## BaNiAuP (P4/nmm), (101) surface, 3.7 Å film
DFT (r2SCAN) results
E_vac − E_VBM: 4.36 eV

## Pt₃S₂Te₄, isolated sheet
DFT (r2SCAN) results
E_vac − E_VBM: 4.90 eV

## Al2BP3, (100) film, about 7 Å thick (on the ordered crystal's own axes)
hybrid DFT (HSE06) results
E_vac − E_VBM: 6.07 eV

## melilite-type Ba₂CuGe₂O₇(1 0 0) surface, 8.5 Å thick film
hybrid DFT (HSE06) results
E_vac − E_VBM: 5.01 eV